At the the study of adsorption in HSE06 (starting from r2SCAN+rVV10's structures) level, the (100) surface plane of BiAuTe in C2/m shows an energy of hydrogen adsorption with the Heyd–Scuseria–Ernzerhof (HSE06) functional of 0.35 eV.
At the r2SCAN meta-GGA level, marcasite-type ruthenium diarsenide shows an E_form of -0.45 eV/atom.
According to r2SCAN meta-GGA, 2H-calcium digermanide has a computed electronic band gap of 0.00 eV.
According to r2SCAN meta-GGA, Li2NiSn3O8 in P4_332 has an E_form of -1.85 eV/atom.
According to r2SCAN+rVV10, the (110) surface of AgCuZnSnTe4 in I-4 (remark: may be polar) has a surface energy σ of 0.50 J m-2.
According to r2SCAN meta-GGA, Hf3AlC2 MAX phase in P63/mmc has a ρ_calc of 10.65 g cm⁻³, a cohesive energy per atom of 7.26 eV/atom and an electronic density of states at the Fermi level N(EF) of 0.219 per eV per atom. In experiments on Hf3AlC2 (P63/mmc), the density is 10.65 g/cm³ (theoretical density from lattice parameters).
At the r2SCAN meta-GGA level, the (10-1) surface plane of DyPt3Si2 in C2/m shows a WF of 4.62 eV.
According to r2SCAN meta-GGA, Nb4NiB in P4/mcc has a V/N of 14.6 Å³ per atom.
According to r2SCAN+rVV10, zinc-blende GaP in F-43m has an energy of the next band above the CBM at the same k-point, relative to the CBM of 0.56 eV, a minimum splitting between the top two valence bands near the VBM of 0.00 eV, a mh* along the lightest direction of 0.40 mₑ, a maximum eigenvalue of the hole effective-mass tensor of 0.40 mₑ, a magnitude of the exchange splitting of the valence band edge of 0.00 eV and an energy separation to the next band at the valence band maximum of 0.00 eV. Measurements on it find a hole mass of 0.5 m_e (mean value).
At the r2SCAN+rVV10 level, Cd2GeSiP4 in I-4 shows a magnetization M of 0.00 μB per atom.
At the DFT (PBEsol) level, Nb4GaB in P4/mcc shows a magnetization M of 0.00 μB per atom.
At the r2SCAN meta-GGA level, the (10-12) surface plane of Mn4FeGe3 in P-31m shows a surface energy σ of 1.28 J m-2.
At the r2SCAN meta-GGA level, Na2Pd3O4 in Immm shows an E_form of -1.01 eV/atom.
At the DFT (PBEsol) level, Zr5Sn3C in P6_3/mcm shows a ρ_calc of 7.74 g cm⁻³, an energy above the lowest-energy combination of other phases of -18 meV atom⁻¹ and an electronic density of states at the Fermi level N(EF) of 0.71 per eV per atom.
At the r2SCAN+rVV10 level, Nb3Rh in Pm-3n shows a ρ_calc of 9.36 g cm⁻³, an energy above the lowest-energy combination of other phases of -26 meV atom⁻¹, a cohesive energy per atom of 6.85 eV/atom and an electronic density of states at the Fermi level N(EF) of 0.56 per eV per atom.
According to an optimally tuned hybrid (PBE-based), wurtzite beryllium oxide has a computed direct–fundamental bandgap difference (optimally tuned hybrid functional) of 0.00 eV, a tuned short-range Fock exchange fraction α of 36.6 % and a ⟨r²⟩ − ⟨r⟩² of the Wannier function used for tuning of 0.81 Å².
According to r2SCAN+rVV10, Li2ReBr6 in C2/m has an area-normalized exfoliation energy of 12.6 meV Å⁻² and a non-dispersion part of the exfoliation energy of 2.43 meV Å⁻².
According to r2SCAN meta-GGA, Bi6TeO12 in R-3 has a V/N of 15.6 Å³ per atom.
At the r2SCAN meta-GGA level, the (111) surface plane of SmNbN2 in Pnma shows a WF of 3.08 eV.
At the r2SCAN meta-GGA level, the (221) surface plane of Zr2TcSi2 in P4/mbm shows a surface energy σ of 2.15 J m-2.
According to r2SCAN meta-GGA, bixbyite manganese sesquioxide in Ia-3 (remark: the magnetic order is undecided) has a magnetization M of 1.60 μB per atom.
At the r2SCAN+rVV10 level, the (110) surface plane of Zr3S in P4_2/n shows a surface energy σ of 1.79 J m-2.
According to r2SCAN meta-GGA, YMgCo2Ni2 in Imm2 has an average energy of a set of vacancies of 1.52 eV.
According to DFT (PBEsol), NdVGe3 in P6_3/mmc has an E_form of -0.57 eV/atom.
According to r2SCAN meta-GGA, MgTi in P4/nmm has a shear modulus of elasticity of 31 GPa and a Young's modulus E of 80 GPa.
According to r2SCAN meta-GGA, CsAu2In5 in Immm has a ρ_calc of 8.45 g cm⁻³, an energy above the lowest-energy combination of other phases of 34 meV atom⁻¹, a cohesive energy per atom of 2.71 eV/atom and an electronic density of states at the Fermi level N(EF) of 0.32 per eV per atom.
According to r2SCAN meta-GGA, Zn3BeO4 in I-42m has a magnetization M of 0.00 μB per atom.
At the r2SCAN meta-GGA level, Cd2SnGeP4 in I-4 (temperature: 300, carriers: electrons, doping: 19) shows a computed electronic band gap Eg with SOC included of 1.53 eV.
According to r2SCAN+rVV10, Sc10Ge3Sb3 in P-62m has an elongation ratio of the Wulff shape of 1, a flatness of the equilibrium crystal shape of 1.168, a surface area fraction of the dominant form on the equilibrium crystal shape of 38 %, a weighted surface energy of the Wulff shape of 1.40 J m-2, a formation energy of a 5 nm nanoparticle of -0.711 eV/atom and a particle sphericity from the Wulff construction of 0.95.
According to r2SCAN meta-GGA, Ag8Zn3Sc4ZrF28 in P1 has a V/N of 14.0 Å³ per atom.
According to r2SCAN meta-GGA, the (001) surface plane of LaSc7In8Se16 in C2/m has a surface energy σ of 0.10 J m-2.
According to HSE06 hybrid DFT, TiP4O12 in Pbcn has a computed smallest valence-to-conduction band separation at the same k-point of 4.63 eV.